bare TiN(100) surface, reaction ZnEt2 → ZnEt* + Et* (ZnEt2 = diethylzinc) at a full inhibitor layer of aniline (bound by aniline → C6H6N* + ½ H2; 4.5 per nm²), less one molecule per cell,, 1.78 nm² surface unit cell
functional: r2SCAN+rVV10
Bader charge of the reacting Ti atom at the transition state: 1.92 e
Bader charge of the reacting N atom at the transition state: -1.68 e
Bader charge of the reacting Zn atom at the transition state: 0.91 e
Bader charge of the reacting C atom at the transition state: -0.48 e